{"compound": "(110) monoclinic BaAg3Sb2 surface", "space_group": "C2/m", "system": "8.8 Å thick", "method": "GGA-PBEsol", "specific surface energy [J m⁻²]": 0.64}